Computed values

Task: estimate the r2SCAN on HSE06 geometries result for the (H_i + Zn_Al) complex in alpha-alumina (R-3c, no. 167) (charge -1, spin 1/2, about C3 symmetry) (remark: this charge is never the stable one).
Answer: net spin on all the Al atoms 0.01 electrons, net spin on all the H atoms 0.62 electrons, net spin on all the O atoms 0.34 electrons and net spin on all the Zn atoms 0.03 electrons

Task: estimate the r2SCAN on HSE06 geometries result for the (S_N + Ge_Al) complex in wurtzite aluminum nitride (P63mc, no. 186) (charge +1, spin 1/2, about Cs symmetry) (remark: this charge is never the stable one).
Answer: net spin on all the Al atoms 0.16 electrons, net spin on all the Ge atoms 0.34 electrons, net spin on all the N atoms 0.50 electrons and net spin on all the S atoms -0.01 electrons